Computed values

compound & symmetry & method & result \\
\hline
HgHfN2 & R-3m & hybrid DFT (HSE06) & calculated E_g (direct) 2.42 eV \\
BiZn7O3F13 & P21 & r2SCAN+rVV10 & calculated E_g (direct) 1.01 eV \\
LiCd2Zn2AlS6 & P1 & hybrid DFT (HSE06) & calculated E_g (direct) 3.33 eV \\
Hg2CdZnTe4 & I-42m & hybrid DFT (HSE06) & calculated E_g (direct) 0.84 eV; calculated E_g^SOC 0.54 eV \\